| Formula | Case | Method | Remark | Result |
|---|---|---|---|---|
| m-HfO₂ | N-on-O substitution paired with the H interstitial, charge 0, at a 3-fold site of O, C1 symmetry, local vibrational mode: the highest of 2, mainly a stretch of N-H | RPBE at r2SCAN's lattice | - | ω_harm 3346 cm^-1 |
| silanol-terminated SiO₂ (α-cristobalite, (101) face) with 4.9 single ≡Si–OH sites per nm² | surface O atom (bonded to Si, and to Hf of the adsorbate; 0.3 Å below the adsorbate-free surface's top heavy atom) beside the adsorbed product of the step O-H* + Hf(NEt2)4 → O-Hf(NEt2)3* + HNEt2, coverage 0.61 per nm² | r2SCAN+rVV10 | the product may have lower forms | O–Si bond length 1.59 Å; d(O–Hf_ads) 1.99 Å |
| WO₂Cl₂ + CH₄ → W(CH₃O)(OH)Cl₂ (addition, gas phase) | - | PW6B95-D3(BJ)//ωB97X-D3(BJ) | not checked against measurements; strong spin-orbit coupling is left out | activation enthalpy at 298 K relative to the separated reactants on the singlet surface 374.6 kJ/mol |
| zircon-type HfSiO₄ | Si vacancy, net spin 1 μB at charge -1 and 2 μB at charge -2, in a metastable form at charge -2 | DD-r2SCAN + one-dimensional multiphonon theory with HSE06 coupling | one charge is never the lowest (negative U); the repulsion is overstated; such values missed their lab check badly, and real capture can be far faster | direct MPE electron capture cross section at 300 K (initial charge -1) 2.8e-20 cm² |